Simulation summary

HSE06 predicts that tellurium at the bromine position in a sheet of ordered ScOCl₀.₅Br₀.₅ (1-in-4 replacement) has a calculated largest gap near EF of 1.814 eV, a calculated gap between the highest occupied and lowest unoccupied levels of 1.148 eV, a M_tot per cell of 1 μ_B and a largest local magnetic moment (spin contribution) of 0.593 μ_B.